At the RPBE//r2SCAN+rVV10 level, the reaction Ni* + PMe3(g) → Ni(PMe3)* at a top Ni atom (originally bonded to 5 Cl) on NiCl₂(101̄4) (cell area 1.44 nm²) (remark: not checked against measurements) shows a reaction energy ΔE for taking up the ligand of -0.79 eV.
According to ωB97M-V//r2SCAN+rVV10, the reaction Zr(acac)* + F* + Hacac(g) → Zr(acac)2* + HF(g) at a top Zr atom (originally bonded to 6 F) on β-phase ZrF₄(1̄11) (cell area 1.80 nm²) (remark: not checked against measurements) has a reaction energy ΔE for taking up the ligand of -0.02 eV.
According to r2SCAN+rVV10, the reaction In(dmae)2* + Hdmae(g) → In(dmae)3* + H* (on O) (dmae = 2-dimethylaminoethoxide) at a top In atom (originally bonded to 5 O) on bare bixbyite-type In₂O₃(111) (cell area 1.78 nm²) (remark: not checked against measurements; a state may be metastable; crowded by its periodic images; the last uptake includes an O atom's return to its site) has a reaction energy ΔE for taking up the ligand of -0.98 eV.
According to ωB97M-V//r2SCAN+rVV10, the reaction Hf* + CH3CN(g) → Hf(CH3CN)* at a top Hf atom (originally bonded to 4 O and 3 Cl) on chlorinated m-HfO₂(1̄11) with 9.2 Cl/nm² (cell area 1.31 nm²) (remark: not checked against measurements; includes the strain of a crowded layer; may include a rearrangement of the surface) has a reaction energy ΔE for taking up the ligand of -1.18 eV.
At the rev-vdW-DF2//r2SCAN+rVV10 level, the reaction Si* + F* + SiI4(g) → SiI* + SiFI3(g) at a top Si atom (originally bonded to 3 O and 1 F) on α-cristobalite SiO₂(101) with an F coverage of 4.9 nm⁻² (cell area 1.63 nm²) (remark: not checked against measurements) shows a reaction energy ΔE for taking up the ligand of 0.18 eV.
At the rev-vdW-DF2//r2SCAN+rVV10 level, the reaction LaI* + F* + HI(g) → LaI2* + HF(g) at a top La atom (originally bonded to 9 F) on LaF₃(0001) (cell area 1.33 nm²) (remark: not checked against measurements) shows a reaction energy ΔE for taking up the ligand of -0.03 eV.
At the ωB97M-V//r2SCAN+rVV10 level, the reaction Ga* + PMe3(g) → Ga(PMe3)* at a top Ga atom (originally bonded to 5 F) on GaF3(01-12) at its fivefold site (2.01 nm² cell) (remark: not checked against measurements) shows a reaction energy ΔE for taking up the ligand of -2.53 eV.
At the RPBE//r2SCAN+rVV10 level, the reaction Zn* + F* + Hhfac(g) → Zn(hfac)* + HF(g) at the added Zn atom (originally bonded to 5 F) on ZnF₂(110) slab with one more ZnF₂ unit (cell area 1.65 nm²) (remark: not checked against measurements) shows a reaction energy ΔE for taking up the ligand of 0.00 eV.
At the RPBE//r2SCAN+rVV10 level, the reaction Ir(acac)2* + Hacac(g) → Ir(acac)3* + 0.5 H2(g) at the added Ir atom (originally bonded to 3 Ir) on Ir(111) with an adatom (1.59 nm² cell) (remark: not checked against measurements; a state may be metastable) shows a reaction energy ΔE for taking up the ligand of 1.26 eV.
At the r2SCAN+rVV10 level, the reaction In(CH3)* + F* + CH4(g) → In(CH3)2* + HF(g) at a top In atom (originally bonded to 6 F) on InF₃(011̄2) (cell area 1.17 nm²) (remark: not checked against measurements; a state may be metastable) shows a reaction energy ΔE for taking up the ligand of 1.82 eV.
According to ωB97M-V//r2SCAN+rVV10, the reaction Y* + F* + HNMe2(g) → Y(NMe2)* + HF(g) at a top Y atom (originally bonded to 8 F) on YF₃(010) (cell area 1.66 nm²) (remark: not checked against measurements) has a reaction energy ΔE for taking up the ligand of 1.43 eV.
At the rev-vdW-DF2//r2SCAN+rVV10 level, the reaction Al(py)* + pyridine(g) → Al(py)2* (py = pyridine) at a top Al atom (originally bonded to 3 F and 3 O) on fluorinated α-Al2O3(0001), with 10.2 F per nm² (in a rebuilt form of the surface, 1.37 nm² cell) (remark: not checked against measurements; a state may be metastable; the starting site has a lower form; the surface has many rebuilt forms, and lower ones may exist) shows a reaction energy ΔE for taking up the ligand of -0.70 eV.
At the HSE06-D3(BJ)//r2SCAN+rVV10 level, the reaction Ga* + F* + Hacac(g) → Ga(acac)* + HF(g) at a top Ga atom (originally bonded to 3 F and 2 O) on fluorinated β-phase Ga₂O₃(010) with 11.6 F per square nanometre (cell area 1.37 nm²) (remark: not checked against measurements; the surface is metastable, as it has a lower form) shows a reaction energy ΔE for taking up the ligand of -1.08 eV.
According to rev-vdW-DF2//r2SCAN+rVV10, the reaction Hf(NMe2)2* + F* + Ga(NMe2)3(g) → Hf(NMe2)3* + GaF(NMe2)2(g) at a top Hf atom (originally bonded to already come out onto the surface, 6.3 Å from its site, and has 6 F) on fluorinated monoclinic HfO₂(1̄11) surface at a F coverage of 18.3 nm⁻² (rebuilt surface geometry, in-plane cell area 1.31 nm²) (remark: not checked against measurements; the surface has many rebuilt forms, and lower ones may exist; the surface is metastable, as it has a lower form) has a reaction energy ΔE for taking up the ligand of 0.30 eV.
At the HSE06-D3(BJ)//r2SCAN+rVV10 level, the reaction SnCl2* + F* + HCl(g) → SnCl3* + HF(g) at a top Sn atom (originally bonded to 6 F) on SnF₄(001) (cell area 1.65 nm²) (remark: not checked against measurements; a state may be metastable) shows a reaction energy ΔE for taking up the ligand of 0.31 eV.
At the rev-vdW-DF2//r2SCAN+rVV10 level, the reaction Al(Me2amd)* + F* + H(Me2amd)(g) → Al(Me2amd)2* + HF(g) (Me2amd = N,N'-dimethylacetamidinate) at a top Al atom (originally bonded to 5 F) on amorphous AlF3 (1.39 nm² cell) (remark: not checked against measurements; one site of one small amorphous model) shows a reaction energy ΔE for taking up the ligand of 0.01 eV.
At the rev-vdW-DF2//r2SCAN+rVV10 level, the reaction Sc(py)* + pyridine(g) → Sc(py)2* (py = pyridine) at a top Sc atom (originally bonded to 5 F) on 5-fold site on the ScF₃(100) surface (cell area 1.62 nm²) (remark: not checked against measurements; a state may be metastable) shows a reaction energy ΔE for taking up the ligand of -0.23 eV.
At the rev-vdW-DF2//r2SCAN+rVV10 level, the reaction ZnCl2(CO)* + CO(g) → ZnCl2(CO)2* at a top Zn atom (originally bonded to 3 O) on bare wurtzite ZnO(10-10) (1.34 nm² cell) (remark: not checked against measurements; a state may be metastable) shows a reaction energy ΔE for taking up the ligand of -0.26 eV.
According to r2SCAN+rVV10, the reaction Hf* + F* + Sn(acac)2(g) → Hf(acac)* + SnF(acac)(g) at a top Hf atom (originally bonded to 6 F) on HfF4(100) (1.52 nm² cell) (remark: not checked against measurements) has a reaction energy ΔE for taking up the ligand of -1.48 eV.
At the ωB97M-V//r2SCAN+rVV10 level, the reaction Hf(OCH3)* + F* + CH3OH(g) → Hf(OCH3)2* + HF(g) at a top Hf atom (originally bonded to 6 F) on HfF₄(100) (cell area 1.52 nm²) (remark: not checked against measurements; a state may be metastable) shows a reaction energy ΔE for taking up the ligand of 0.21 eV.
At the rev-vdW-DF2//r2SCAN+rVV10 level, the reaction Mg* + F* + SiBr4(g) → MgBr* + SiFBr3(g) at a top Mg atom (originally bonded to 5 F) on MgF₂(110) (cell area 1.58 nm²) (remark: not checked against measurements; a state may be metastable) shows a reaction energy ΔE for taking up the ligand of 0.56 eV.
At the r2SCAN+rVV10 level, the reaction Co(acac)* + Cl* + Hacac(g) → Co(acac)2* + HCl(g) at a top Co atom (originally bonded to 5 Cl) on CoCl₂(101̄4) (cell area 1.49 nm²) (remark: not checked against measurements) shows a reaction energy ΔE for taking up the ligand of 0.17 eV.
At the HSE06-D3(BJ)//r2SCAN+rVV10 level, the reaction Cr* + CH3SH(g) → Cr(SCH3)* + H* (on O) at a top Cr atom (originally bonded to 5 O) on pristine Cr₂O₃(011̄2) surface (cell area 1.32 nm²) (remark: not checked against measurements) shows a reaction energy ΔE for taking up the ligand of -1.64 eV.
According to ωB97M-V//r2SCAN+rVV10, the reaction Ti* + HCOOH(g) → Ti(HCOO)* + H* (on O) at a top Ti atom (originally bonded to 5 O) on pristine rutile TiO₂(110) (cell area 1.15 nm²) (remark: not checked against measurements; sensitive to the slab's thickness) has a reaction energy ΔE for taking up the ligand of -2.24 eV.
According to HSE06-D3(BJ)//r2SCAN+rVV10, the reaction Ni(acac)* + F* + Hacac(g) → Ni(acac)2* + HF(g) at a top Ni atom (originally bonded to 5 F) on NiF₂(110) (cell area 1.20 nm²) (remark: not checked against measurements; crowded by its periodic images) has a reaction energy ΔE for taking up the ligand of 0.64 eV.
At the rev-vdW-DF2//r2SCAN+rVV10 level, the reaction Li* + F* + HI(g) → LiI* + HF(g) at a top Li atom (originally bonded to 5 F) on LiF(100) (1.18 nm² cell) (remark: not checked against measurements) shows a reaction energy ΔE for taking up the ligand of 0.57 eV.